formula & symmetry & system & functional & remark & result \\
\hline
Ru & P63/mmc & free-standing 0.68 nm thick (11-20) film, 5 atomic layers, with 5 O atoms/nm² adsorbed in an ordered layer on the top face, 300 K, current along [1-100] & RPBE on rescaled r²SCAN geometries & not checked against measurements; functionals differ widely on its moments & Sharvin conductance per unit width with E$_{F}$ shifted by -0.2 eV 5.07 G₀/nm; Sharvin conductance per unit width with E$_{F}$ shifted by -0.1 eV 4.97 G₀/nm; Sharvin conductance per unit width with E$_{F}$ shifted by +0.1 eV 4.81 G₀/nm; Sharvin conductance per unit width with E$_{F}$ shifted by +0.2 eV 5.20 G₀/nm \\
the gas-phase reaction Hf(CH3O)3Cp + SiH(OSiH3)3 → HfH(CH3O)3 + Si(OSiH3)3(cyclo[CHCHCHCHCH]) & - & second reactant: a molecular model of a hydride; surface modeled: silica & ωB97X-D3(BJ) & - & change in entropy from reactants to products at 298 K and 1 bar 7.8 J/(mol K); ZPE contribution to the enthalpy of reaction -6.4 kJ mol⁻¹ \\
reaction AlH(CH$_{3}$)$_{2}$* → AlH(CH$_{3}$)* + CH$_{3}$* on the Al/Sc termination of Al$_{3}$Sc(111) precovered by Cl at 8.6 per nm² & - & surface cell area 1.16 nm² & harmonic transition-state theory on RPBE//rev-vdW-DF2 & an adsorbed state may be short-lived & log10 of the reverse rate constant in s⁻¹ at 300 °C, per site at unit coverages 0.8 \\
reaction Zr(MeCp)2* + H* → Zr(MeCp)* + MeCpH* on Al-terminated D023-ZrAl3(110) & - & MeCpH: 1-methylcyclopentadiene & RPBE//rev-vdW-DF2 & this method puts whole depositions too far uphill & surface reaction energy ΔE, each adsorbate in its own cell -0.45 eV \\
intermediate of the gas-phase ligand exchange AlH(CH3CH(CH3)O)(CH3) + AlH3 → AlH2(CH3CH(CH3)O) + AlH2(CH3) & - & S = 0, new bonds formed and old bonds not yet broken & ωB97M-V//ωB97X-D3(BJ) & not checked against measurements & ΔH_298 with respect to the isolated reactants -98.7 kJ mol⁻¹ \\
α-cristobalite SiO$_{2}$(101) surface with 4.9 single silanol groups/nm² & - & reaction O-H* + Si2Cl6 + NMe3 → O-Si(SiCl3)Cl2* + NMe3·HCl (first ligand exchange; SiCl3 = trichlorosilyl), 1.63 nm² supercell & HSE06-D3(BJ)//r²SCAN+rVV10 with a ωB97M-V cluster correction & not checked against measurements & energy of co-adsorbing both molecules before reaction, negative if bound -1.52 eV \\
gas-phase abstraction Rh(EtCp)(chd) + OH → Rh(cyclo[C(CHCH3)CHCHCHCH])(chd) + H2O & - & chd: 1,3-cyclohexadiene & PBE0-D3(BJ)//ωB97X-D3(BJ) & the same calculation in ωB97M-V missed its lab check on transition metals' reaction enthalpies & ΔH of reaction at 298 K -123.4 kJ mol⁻¹ \\
the reaction Si2H6* → 2 SiH3* on Si-terminated tetragonal MoSi2(112) precovered with 5.6 I per nm² & - & 1.24 nm² cell & rev-vdW-DF2 & the barrier may be far too high, as the path may not begin at the reactant's lowest pose; the surface itself rearranges; the layer rearranges into a higher form than its reference, and a lower one may exist; the search may have missed a lower arrangement of the layer & Si–Si distance at the transition state (breaking bond) 2.65 Å; magnitude of the imaginary vibrational wavenumber at the saddle point, slab kept rigid 108 cm-1; net Bader charge of the adsorbate at the transition state 0.02 e; change in forward activation energy on including zero-point energy -0.03 eV \\
wet-chemical Si-Ge bond oxidation in SiGe (Si(OH)$_{3}$-GeH$_{3}$ cluster) by aqueous H$_{2}$O$_{2}$ containing HF & - & cluster + 3 explicit waters, 1 mol dm⁻³ etchant as a preassociated complex, competing non-lowest path, multistep oxidation & PBE0-D3(BJ)/SMD//B3LYP-D4 & this method missed its lab check; ωB97M-V's barriers for Ge and SiGe are far above those from measured etch rates & ΔG‡ at 25 °C (maximum rise in G from the reactants or any prior minimum) 89.0 kJ mol⁻¹ \\
a-InZnO (In:Zn = 2:1) & - & In atom (neighbours O at 2.11, 2.12, 2.13 and 2.25 Å; H at 1.82 Å; nearest metal Zn at 3.19 Å; 1.82 Å from the defect) at an O vacancy holding one H (charge +1; as H on metal; the missing O was bonded to 4 In; nearest metals In at 1.9 Å, In at 2.4 Å, In at 2.4 Å, In at 2.8 Å and Zn at 3.5 Å) & r²SCAN ΔSCF & not checked against measurements; a learned potential made the glass; without the cell's charged background, about 0.2 eV higher per unit of positive charge & In 3d core-level shift (CLS) from the mean In binding energy in the pristine film -0.07 eV \\
wurtzite AlN & P6$_{3}$mc, no. 186 & defect pair of an yttrium substitutional on aluminum and a calcium substitutional on aluminum, charge +1, spin 1, about Cs symmetry, nucleus: N with 3 Al at 1.90 to 1.95 Å and 1 Ca at 2.21 Å, with the most spin, mean of 2 alike & PBEsol on HSE06 geometries & - & isotropic ¹⁴N hfcc 7.75 MHz; ¹⁴N anisotropic hyperfine constant b (A∥ = a + 2b) 12.8 MHz; ¹⁴N NQCC 3.28 MHz; spin density integrated over the atom's Voronoi cell 0.545 electrons \\
the reaction Pt(C2H5)F5* → PtF5* + C2H5* on Pt(111) & - & - & optB88-vdW//rev-vdW-DF2 & the same calculation in rev-vdW-DF2 missed its lab check; only an estimate, as no saddle converged & forward barrier E$_{a}$,fwd, referenced to the adsorbed reactant 1.88 eV \\